| formula | space group | theory | unit-cell parameter a [Å] | c [Å] | ρ [g/cm3] | mean distance to the closest neighbouring atom [Å] | min. N–1NN distance [Å] | longest N–X distance (X = first-shell neighbor) [Å] |
|---|---|---|---|---|---|---|---|---|
| Nb2Ta2HfN5 | I4mm | GGA-PBEsol | 3.097 | 22.32 | 12.35 | 2.180 | 2.141 | 2.372 |